Computed values

According to r2SCAN, GaAlN$_{2}$ (space group Cm) (remark: without LO-TO splitting) has a highest zone-center phonon of 725 cm-1. At the HSE06 level, Zr$_{2}$Ge (space group I4/mcm) shows an elastic constant C33 of 257.2 GPa, an elastic constant C44 of 113.0 GPa, a Poisson's ratio (Hill average) of 0.200, a longitudinal speed of sound in a polycrystal of 6.053 km/s, a transverse speed of sound in a polycrystal of 3.705 km/s and an elastic Debye temperature of 449.5 K. At the PET-MAD-S 1.6 (machine-learned potential) level, Pb$_{3}$S$_{2}$Te (space group P-3m1) shows a formation energy of -0.62 eV/atom. According to HSE06, MgPb$_{3}$Se$_{3}$Te (space group R3m) has a density of 6.531 g/cm³, a mean distance to the nearest neighbour of 2.697 Å, a lattice constant a of 10.13 Å, a lattice constant c of 8.678 Å and a mean distance from the Mg site to its 3 nearest neighbours of 2.562 Å. At the PBEsol level, MgPd$_{2}$Zn$_{3}$ (space group P6/mmm) shows a lowest optical phonon at the zone centre (negative if imaginary) of 25.18 cm⁻¹. At the revTPSS level, V$_{2}$Al$_{3}$ (space group C2/m) (-1% uniaxial strain along [001]) shows a density of states within about 0.2 eV of the Fermi level of 0.380 states/eV per atom. According to PET-OMat-S (machine-learned potential), Ni$_{2}$PdCu$_{3}$P$_{6}$ (space group R-3) has a volume of 14.1 Å³/atom. At the HISS level, InGa$_{2}$AlAs$_{4}$ (space group Amm2) shows a volume of 23.8 Å³/atom. At the HSE06 level, TiV3Mo2C3 (space group P3m1) shows a calculated band gap of 0.00 eV. At the HSE06 level, BAl$_{2}$As$_{3}$ (space group P3m1) (remark: doubtful: it includes the strain energy of another functional's geometry) shows a formation energy of -0.25 eV/atom. At the AM05 level, YScGe$_{2}$ (space group Amm2) shows a volume of 20.5 Å³/atom. According to r2SCAN, In$_{3}$Ga$_{3}$SbAs$_{5}$ (space group Pmm2) has a volume of 26.6 Å³/atom.